With HSE06 ΔSCF, we obtain for a Si atom (bonded to 3 O at 1.60 to 1.66 Å and 1 C at 1.91 Å; 4.6 Å from the defect's centre; 0.8 Å into the amorphous SiO2 from the interface) at interstitial H (charge +1; at the interface) in a stack of nitrided SiO2 on 4H-SiC(11-20) (remark: atoms' shifts narrowly missed their lab check; one small model of the interface; the frozen core made Si's shifts 12% too large in test molecules) a core-level Si 2p binding-energy shift (relative to the same atom without the defect) of 0.47 eV.